DFT results

Within r²SCAN on r²SCAN+rVV10 geometries, a surface O atom (bonded to Hf, and to Si of the adsorbate; accepting an H bond from O; level with the adsorbate-free surface's top heavy atom) beside the adsorbed product of the step O-H* + SiH3(NSi2H6) → O-SiH3* + disilazane on hydroxylated monoclinic HfO2(-111), with 2.3 terminal OH and 2.3 bridging OH per nm² (coverage 0.76 per nm²) (remark: the product may have lower forms) is found to have a ground-state Bader charge of O of -1.46 e and a Bader charge of O with the core hole (hole charge included) of -0.84 e.
An O atom (bonded to 3 Al at 1.74 to 1.96 Å; 2.8 Å from the defect's centre; 2.2 Å into the amorphous Al2O3 from the interface) at an O vacancy with added S (charge 0; 0.1 Å into the amorphous Al2O3 from the interface) in a stack of Al₂O₃ on InGaZn₄O₇ (both amorphous) was studied in r²SCAN ΔSCF on HSE06 geometries (remark: atoms' shifts narrowly missed their lab check; one small model of the interface; includes a wider rearrangement of the stack), where its ΔBE (O 1s, same atom, with defect minus without) equals -0.54 eV.
Within DFT-LDA, polar Pca2₁ ZrO₂ containing La on 6.25% of cation sites together with compensating O-site vacancies on 1.56% of O sites (lattice-matched to the polar phase's (001) plane under -1% biaxial strain, own minimum-energy orientation, cation disorder from a single Zr₃₀La₂O₆₃ SQS) (remark: not checked against measurements) is found to have a shortest pseudocubic lattice parameter of 4.991 Å, a middle pseudocubic lattice parameter of 5.114 Å and a largest pseudocubic lattice parameter of 5.187 Å.
A Zn atom (bonded to 4 O; to 5 O without the defect; 3.06 Å from the defect) at two interstitial H from a split H2 (charge 0; as one H on metal and a hydroxyl; the metals nearest to either H are Zn at 1.7 Å, In at 2.1 Å, In at 2.6 Å, In at 2.8 Å and In at 2.9 Å) in amorphous InZnO_x (In/Zn = 2/1) was studied in HSE06 on r²SCAN geometries (remark: such values missed their lab check; a learned potential made the glass), where its ⁶⁷Zn quadrupole coupling C_Q (eQV_zz/h) equals 26.7 MHz.
HCOOH(ad) → CHOH(ad) + O(ad) on Cp/Ru(0001) (Cp precoverage 1.3 × 10¹⁴ cm⁻²) (lateral cell area: 1.59 nm²) was studied in optB88-vdW//rev-vdW-DF2 (remark: the same calculation in rev-vdW-DF2 missed its lab check on clean surfaces' barriers), where its Ea from the adsorbed reactant equals 0.82 eV.
An Ir_Al center in AlSc in Pm-3m, no. 221 was studied in RPBE on r²SCAN geometries (remark: not checked against measurements), where its Ir impurity formation energy, referenced to bulk Ir and bulk Al equals -1.16 eV.
V(N(CH₃)₂)4 + SiH₄ → V(N(CH₃)₂)3(SiH₃) + HN(CH₃)₂ (silylation, gas phase) was studied in ωB97M-V//ωB97X-D3(BJ), where its Eckart tunneling correction factor for the highest transition state at 100 °C equals 1.2, its Eckart tunneling correction factor for the highest transition state at 200 °C equals 1.1, its Eckart tunneling correction factor for the highest transition state at 300 °C equals 1.1 and its Eckart tunneling correction factor for the highest transition state at 400 °C equals 1.1.
an O vacancy with added 2 H near the interface of La-doped HfO2/SiO2 on Si(001) (0.2 Å into amorphous HfO₂ from interface 2, the first SiO₂/HfO₂ interface) was studied in HSE06 hybrid DFT (remark: one site in one model; this method missed its lab check), where its thermodynamic transition level ε(+2/0) relative to the Si valence band maximum equals 0.96 eV.
Cl on O's site next to Ta on Zr's site in monoclinic ZrO2 in P21/c (charge -1, spin 1/2, on the O site with 3 Zr at a mean 2.09 Å, about C1 symmetry) was studied in PBEsol on HSE06 geometries (remark: this charge is never the stable one), where its net spin magnetization summed over all Cl sites equals 0.03 electrons, its net spin magnetization summed over all O sites equals 0.26 electrons, its net spin magnetization summed over all Ta sites equals 0.52 electrons and its net spin magnetization summed over all Zr sites equals 0.19 electrons.
Within r²SCAN+rVV10, HfS₂ in P-3m1, no. 164 (1T phase, slip plane (0001), shear direction [1-100], remaining stresses relaxed to zero) (remark: the indices depend on the axes' setting, which may be turned 180° about c from the usual one) is found to have an energy increase ΔE relative to the unsheared crystal at 10.5% shear strain of 4.8 meV atom⁻¹ and an energy increase ΔE relative to the unsheared crystal at 14% shear strain of 6.6 meV atom⁻¹.
interstitial H in amorphous In-W-Zn oxide (In:W:Zn = 3:1:2) (charge -1, with H bonded to In at 1.73 Å, and 2.45 Å from the nearest O) was studied in r2SCAN meta-GGA (remark: a learned potential made the glass; this method's wavenumbers just missed their lab check), where its highest harmonic vibrational frequency of H equals 1720 cm⁻¹ and its net Bader charge of H equals -0.35 e.
Within optB86b-vdW on r²SCAN geometries, a Cd_Al center in Al₃Sc in Pm-3m, no. 221 (remark: not checked against measurements) is found to have a Cd impurity formation energy, referenced to bulk Cd and bulk Al of 0.40 eV.
Within RPBE on r²SCAN geometries, Ca on Al's site in PtAl2 in Fm-3m (remark: not checked against measurements) is found to have a Ca impurity formation energy, referenced to bulk Ca and bulk Al of 1.14 eV.
An ordered monolayer of the thiol C12H10S (R-SH → RS* + ½ H2, R = biphenyl-4-yl) on clean Ni(111) single-crystal surface (Γ = 3.85 molecules nm⁻², 2/cell) was studied in rev-vdW-DF2 (remark: this kind of calculation missed its lab check; such changes were mostly too negative), where its work function shift ΔΦ on coating equals -1.49 eV.
Within ωB97M-V/SMD//B3LYP-D4, the first transition state in the aqueous cleavage of the Si-O bond of SiH3-OH by water (3 further explicit waters, in pure water, associative path; at this point: Si-O forms and 2 H transfers) is found to have a Wiberg bond index of the Si–O bond to the leaving group of 0.49, an intrinsic atomic orbital (IAO) charge on the Si center of 1.02 e, an IAO partial charge of the leaving oxygen atom of -0.92 e and a Wiberg bond index of the forming Si–O bond of 0.47.
polar Pca2₁ HfO₂ containing Sc on 6.25% of cation sites together with compensating O-site vacancies on 1.56% of O sites ((001) epitaxial film, biaxial strain of -2%, alloy modelled by one Hf₃₀Sc₂O₆₃ SQS, spatially uniform switching via a tetragonal structure) was studied in r2SCAN meta-GGA (remark: the same calculation in r2SCAN+rVV10 missed its lab check; real films switch at far lower fields), where its Ec (intrinsic, max. path slope, forward) equals 16.3 MV/cm and its Ec,int from the path's maximum slope, backward direction equals 15.5 MV/cm.
Within r²SCAN+rVV10, a Cl atom (bonded to Si of the surface) of reacted HCl (split into Cl (on Si) and H (on C)) on unterminated 4H-SiC(11-20) surface (adsorbate coverage of 0.93 per nm²) (remark: other products may be lower) is found to have a Cl(adsorbate)-Si(surface) bond distance of 2.09 Å and a vertical offset Δz from the highest non-H atom of the pre-adsorption surface of 1.8 Å.
A C atom (bonded to H and 2 C; one of 4 alike) of intact adsorbed benzotriazole on clean anatase TiO₂(101) surface (adsorbate coverage of 0.86 per nm²) was studied in r²SCAN on r²SCAN+rVV10 geometries, where its ground-state Bader charge of C equals 0.04 e, its Bader charge of C with the core hole (hole charge included) equals -1.20 e, its Bader electrons gained by the adsorbate upon core-hole creation (overestimates the charge transfer) equals 0.09 and its difference between the highest and lowest initial-state C 1s shifts of like atoms equals 0.21 eV.
Within r²SCAN+rVV10, the reaction OH* + EtOH → OEt* + H2O (surface group's replacement) on a-InGaZnO₄ (6.9 OH/nm²) (lateral cell size 1.16 nm²) (remark: one patch of a glass that a learned potential made) is found to have an E_HOMO − E_vac of the slab before the reaction step of -5.86 eV, a slab LUMO energy relative to vacuum before the reaction step of -3.99 eV and a change in outward dipole moment per cell from the initial surface to the transition state of 0.41 e Å.
Within DFT (PBEsol), the band of the symmetric C-H stretch of CH3 bonded to Si (2 modes per cell) at the reacting site after the step O-H* + SiMe3(OMe) → O-SiMe2(OMe)* + CH4 on amorphous SiO₂ with a surface OH density of 4.1 nm⁻² (A_cell = 1.5 nm²) (remark: not checked against measurements; one small patch, and a learned potential made the glass; the product may have lower forms) is found to have an infrared band strength per cell for out-of-plane polarisation of 4.3 km/mol.
Zn on Al's site next to Zn on Al's site in wurtzite AlN in P63mc (charge +1, spin 3/2, about Cs symmetry, nucleus: Al with 4 N at 1.87 to 1.91 Å, 1.91 Å from the atom with the most spin, mean of 2 alike, the higher in isotropic coupling's size of 2 such) was studied in PBEsol on HSE06 geometries (remark: the isotropic part lacks core polarization), where its ²⁷Al isotropic hyperfine coupling constant equals -5.55 MHz and its axial part b of the aluminum-27 hyperfine interaction (A∥ = A_iso + 2b) equals 0.27 MHz.
Argon atoms randomly occupying silicon lattice sites in Si₂Ti in Fddd, no. 70 (defect-to-lattice-site ratio 2.9:100, corresponding to 4% of the silicon positions) was studied in DFT (PBEsol), where its mass density equals 4.13 g/cm^3 and its volumetric strain with respect to the ideal crystal with an equal number of sites (error bar of at least 0.5 percentage points) equals 2.1 %.
Within harmonic transition-state theory on r²SCAN+rVV10//rev-vdW-DF2, the reaction AlClI2* → AlClI* + I* on Al/Cu-terminated θ-CuAl2(101) (remark: the same calculation in rev-vdW-DF2 missed its lab check on barriers) is found to have a log10(kf/s⁻¹) at 200 °C of 12.3, a log10(kf/s⁻¹) at 300 °C of 12.4, a log10(kf/s⁻¹) at 400 °C of 12.4, a log10 kb (s⁻¹ per site, unit coverages) at 300 °C of 11.0 and a log10 of the reactive sticking coefficient at 300 °C of 0.0.
Er on Cd's site in wurtzite CdSe in P63mc (with chemical potentials relative to the elements of 0 eV for Er and 0 eV for Cd) was studied in r²SCAN+rVV10 with HSE06 band edges (remark: the guest's 4f shell is frozen; not checked against measurements), where its E_f(q = +1, EF = E_VBM) equals -3.72 eV and its defect formation energy E^f for a mid-gap Fermi level equals -2.92 eV.